Simulation summary

compound, system, method, remark, result
gas-phase reaction InEt2 → InEt + Et, -, ωB97M(2)//PBE0-D3(BJ), not checked against measurements, bond dissociation enthalpy (BDE) at 298 K 95.8 kJ/mol
the gas-phase reaction Rh(EtCp)(cod) → Rh(cod) + EtCp, "cod: 1,5-cyclooctadiene", r2SCAN-D4//PBE0-D3(BJ), not checked against measurements, bond dissociation enthalpy (BDE) at 298 K 376.9 kJ/mol
gas-phase reaction Lu(OtBu)3 → Lu(OtBu)2 + OtBu, -, r2SCAN-D4//PBE0-D3(BJ), not checked against measurements, bond dissociation enthalpy (BDE) at 298 K 430.2 kJ/mol
gas-phase reaction Os(CO)5 → Os(CO)4 + CO, -, CCSD(T)//PBE0-D3(BJ), -, bond dissociation enthalpy (BDE) at 298 K 158.4 kJ/mol
gas-phase reaction GaF2Cl → GaF2 + Cl, -, PBE0-D3(BJ), not checked against measurements, "bond dissociation enthalpy (BDE) at 298 K 395.3 kJ/mol; reaction entropy change at 298 K, 1 bar 132 J/(mol K)"
gas-phase reaction Te(OEt)2 → Te(OEt) + OEt, -, r2SCAN-D4//PBE0-D3(BJ), not checked against measurements, bond dissociation enthalpy (BDE) at 298 K 216.3 kJ/mol
gas-phase reaction Cr(CO)5(NMe3) → Cr(CO)4(NMe3) + CO, -, ωB97M(2)//PBE0-D3(BJ), this method missed its lab check, bond dissociation enthalpy (BDE) at 298 K 150.9 kJ/mol
gas-phase reaction SnCl(OH)3 → SnCl(OH)2 + OH, -, ωB97M-V//PBE0-D3(BJ) in PySCF, not checked against measurements, bond dissociation enthalpy (BDE) at 298 K 359.3 kJ/mol
the gas-phase reaction Si(NMe2)3(OSiMe3) → Si(NMe2)3 + OSiMe3, -, CCSD(T)//PBE0-D3(BJ), not checked against measurements, bond dissociation enthalpy (BDE) at 298 K 595.0 kJ/mol
gas-phase reaction ZnCl(NEt2) → ZnCl + NEt2, -, PBE0-D3(BJ), not checked against measurements, "bond dissociation enthalpy (BDE) at 298 K 273.3 kJ/mol; reaction entropy change at 298 K, 1 bar 169 J/(mol K)"
the gas-phase reaction AlMeF2 → AlF2 + Me, -, ωB97M(2)//PBE0-D3(BJ), not checked against measurements, bond dissociation enthalpy (BDE) at 298 K 355.4 kJ/mol
the gas-phase reaction Ta(iBu)F4 → TaF4 + iBu, -, ωB97M(2)//PBE0-D3(BJ), -, bond dissociation enthalpy (BDE) at 298 K 287.9 kJ/mol
gas-phase reaction InMe2F → InMe2 + F, -, ωB97M(2)//PBE0-D3(BJ), not checked against measurements, bond dissociation enthalpy (BDE) at 298 K 507.9 kJ/mol
gas-phase reaction Cr(CO)3 → Cr(CO)2 + CO, -, PBE0-D3(BJ), this method missed its lab check; a ground state's spin is unsure, "bond dissociation enthalpy (BDE) at 298 K 123.2 kJ/mol; reaction entropy change at 298 K, 1 bar 128 J/(mol K)"
gas-phase reaction HfH(OMe)3 → HfH(OMe)2 + OMe, -, CCSD(T)//PBE0-D3(BJ), not checked against measurements, bond dissociation enthalpy (BDE) at 298 K 531.4 kJ/mol
gas-phase reaction SnCl4(PMe3) → SnCl4 + PMe3, -, r2SCAN-D4//PBE0-D3(BJ), not checked against measurements, bond dissociation enthalpy (BDE) at 298 K 92.2 kJ/mol
the gas-phase reaction Ru(CO)4 → Ru(CO)3 + CO, -, PBE0-D3(BJ), this method missed its lab check, "bond dissociation enthalpy (BDE) at 298 K 174.2 kJ/mol; reaction entropy change at 298 K, 1 bar 155 J/(mol K)"
the gas-phase reaction SnCl3(OH) → SnCl3 + OH, -, r2SCAN-D4//PBE0-D3(BJ), not checked against measurements, bond dissociation enthalpy (BDE) at 298 K 338.6 kJ/mol
gas-phase reaction BiH2(NiPr2) → BiH2 + NiPr2, -, CCSD(T)//PBE0-D3(BJ), not checked against measurements, bond dissociation enthalpy (BDE) at 298 K 159.9 kJ/mol
gas-phase reaction TaEtCl4 → TaCl4 + Et, -, PBE0-D3(BJ), -, "bond dissociation enthalpy (BDE) at 298 K 207.4 kJ/mol; reaction entropy change at 298 K, 1 bar 190 J/(mol K)"
gas-phase reaction GeMe3Br → GeMe2Br + Me, -, ωB97M-V//PBE0-D3(BJ), -, "bond dissociation enthalpy (BDE) at 298 K 331.9 kJ/mol; ΔG (298 K, 1 bar) 281 kJ/mol; ΔG (500 K, 1 bar) 246 kJ/mol; ΔG (700 K, 1 bar) 211 kJ/mol"
gas-phase reaction Zr(NMe2)2(OH)2 → Zr(NMe2)(OH)2 + NMe2, -, PBE0-D3(BJ), not checked against measurements, "bond dissociation enthalpy (BDE) at 298 K 338.5 kJ/mol; reaction entropy change at 298 K, 1 bar 167 J/(mol K)"
gas-phase reaction Hf(SiCl3)(NMe2)3 → Hf(NMe2)3 + SiCl3, -, ωB97M(2)//PBE0-D3(BJ), not checked against measurements, bond dissociation enthalpy (BDE) at 298 K 348.9 kJ/mol
the gas-phase reaction Hf(SiH3)Cl3 → Hf(SiH3)Cl2 + Cl, -, PBE0-D3(BJ), not checked against measurements, "bond dissociation enthalpy (BDE) at 298 K 520.5 kJ/mol; reaction entropy change at 298 K, 1 bar 155 J/(mol K)"